DFT results

* transition state in the aqueous cleavage of the Si-H bond of SiH-H on an edge of a ten-atom cage cut from silicon and capped with H, as on a (100) face (a cluster model of silicon) by acid hydrolysis with H3O⁺, 3 further explicit waters, etchant at 1 mol/L, direct path with no adduct; at this point: Si-O forms, Si-H breaks and 2 H transfers: B3LYP-D4/C-PCM Si-H bond distance (bond to the leaving group) 1.736 Å, modulus of the imaginary frequency ωi 596 cm⁻¹, d(Si–O) of the forming bond 2.006 Å, ∠(forming bond, bond to LG) 178 °
* single Ag adatom on the Au(111) surface: transition-state theory on r2SCAN+rVV10 (remark: this method missed its lab check on barriers; only a scale, as the barrier is under 3 kT) single-path hopping rate in the most favourable direction at 100 °C 1.1e+11 s⁻¹, single-path hopping rate in the most favourable direction at 250 °C 2.3e+11 s⁻¹, single-path hopping rate in the most favourable direction at 400 °C 3.5e+11 s⁻¹
* shorted capacitor of wurtzite AlN (0001) on Pt(111) and under Ti-ended TiN(111), 8 cation planes thick, fcc Pt and rock-salt TiN strained to fit the film, abrupt single-domain model, polarized toward the top interface, at the interface that the polarization points toward: r2SCAN+rVV10 (remark: not checked against measurements; an electrode reconstructed; the film reconstructed here) areal density of Al(film)–Ti(electrode) contacts 36.0 per nm², smallest interatomic separation between film-side Al and electrode-side Ti 2.87 Å, average length of interfacial contacts between Al atoms of the film and Ti atoms of the electrode 2.87 Å
* gas-phase ion-pair formation e⁻ + Ti(NH2)(NMe2)2 → Ti(NH2)(NMe2)⁻ + NMe2⁺ (rearranged) + e⁻: B2GP-PLYP-D3(BJ)//ωB97X-D3(BJ) (remark: not checked against measurements; spin-contaminated) thermochemical onset at 0 K 9.16 eV
* single H atom on the Ru(0001) surface bearing 1.9 CH3C5H4 per nm², surface cell area 1.59 nm²: RPBE//rev-vdW-DF2 (remark: the same calculation in rev-vdW-DF2 missed its lab check on clean surfaces; the clean surface's cell may differ in width) ΔΔE_ads vs. clean surface (positive = weaker binding) 0.01 eV
* HfO2/SiO2 on Si0.75Ge0.25(001) strained to Si, Si atom (bonded to 2 Si at 2.33 to 2.34 Å, 1 Al at 2.37 Å and 1 Ge at 2.44 Å; bonded to the added Al; 1.7 Å into the Si0.75Ge0.25 from the Si0.75Ge0.25/SiO2 interface at the channel's upper face) at a Si dangling bond (backed by one Ge, one O and one Si) with Al in place of the Si (charge 0; 0.7 Å into the Si0.75Ge0.25 from the Si0.75Ge0.25/SiO2 interface at the channel's upper face) in a stack: HSE06 ΔSCF (remark: atoms' shifts narrowly missed their lab check; one small model of the interface; the alloy is an ordered stand-in; the frozen core made Si's shifts 12% too large in test molecules) EB(Si 2p) − ⟨EB⟩(Si 2p inside defect-free Si0.75Ge0.25) -0.42 eV
* 4H-SiC (P63mc) with Se on 1.56% of the Si sites (7.6×10²⁰ cm⁻³), periodic array of neutral dopants, site beside 4 C (quasi-cubic), at the undoped r2SCAN lattice, site symmetry 3m, no spin-orbit coupling: TASK on r2SCAN geometries (remark: not checked against measurements; another form is close in energy, and other methods may prefer it) host-core-aligned shift of the valence band maximum (VBM) with doping -0.024 eV, unfolded weight at the valence band edge Ev 99 %, Se-projected weight of the valence-band edge 0.3 %, dopant-induced CB edge shift (host-core reference) -0.133 eV, spectral weight retained by the conduction band edge 79 %, Se-projected weight of the conduction-band edge 12 %
* the aqueous reaction HF + Zr(OH)3(OZrF2(OH)) → ZrF3(OH) + Zr(OH)4, undissociated molecules at 1 mol/L in pure water, no explicit solvent: r2SCAN-D4/SMD//B3LYP-D4 (remark: checked against only a few measurements; the continuum hydrates HF too weakly) ΔG_rxn at 25 °C -42.2 kJ mol⁻¹
* c-Si, Se–In complex (Se_Si–In_Si), charge 0, spin 1/2, about C3v symmetry, nucleus: Se with 3 Si at 2.48 Å and 1 In at 2.74 Å, part of the defect, 2.48 Å from the atom with the most spin: DFT-HSE06 (remark: probably depends on the cell's size; the isotropic part lacks core polarization; in a test radical the isotropic part was over 25% off the all-electron value) Fermi contact hyperfine parameter a of ⁷⁷Se 1353 MHz, ⁷⁷Se anisotropic HFCC A_dip (A∥ = A_iso + 2A_dip) 15.5 MHz
* beta-Si3N4, O–O complex (O_i–O_i), total magnetization (μB): 0 for q = -2, 1 for q = -3, metastable minimum for q = -2: DD-r2SCAN (remark: one charge is never the lowest (negative U); the pair isn't bound at some charges) ΔQ in the one-dimensional configuration coordinate diagram (-2/-3) 4.12 amu^½ Å, largest single-atom relaxation between charge states -2 and -3 0.50 Å
* amorphous ternary oxide containing indium and gallium in a mole ratio of 2 to 1, O atom (of a hydroxyl; neighbours Ga at 1.99 Å (which has 5 O), Ga at 2.01 Å (6 O), In at 2.31 Å (6 O); H at 1.022 Å; 1.02 Å from the defect) at interstitial H (charge +1; as a hydroxyl; nearest metals Ga at 2.4 Å, Ga at 2.4 Å, Ga at 2.4 Å, In at 2.8 Å and In at 2.9 Å): LAK with a full core hole on r2SCAN geometries (remark: such values missed their lab check; a learned potential made the glass) O K-edge absorption onset shift relative to the same atom without the defect 1.56 eV, shift in the center of gravity of the O K-edge absorption relative to the same atom without the defect 1.10 eV
* amorphous Ta2O5 surface with OH at an areal density of 4.7 nm⁻², C atom (in C4H10Al; bonded to 2 H, C and Al; one of 2 alike) of the adsorbed product of the step O-H* + AlEt3 → O-AlEt2* + C2H6, coverage 0.79 × 10¹⁴ cm⁻²: r2SCAN on r2SCAN+rVV10 geometries (remark: one small patch, and a learned potential made the glass; the surface is metastable, as it has a lower form; the product may have lower forms) ground-state Bader charge of C -0.58 e, atoms-in-molecules (AIM) charge on C with the core vacancy present and its charge counted -1.30 e, number of electrons gained by the adsorbate on core-hole formation from Bader analysis, which overestimates the charge transfer 0.10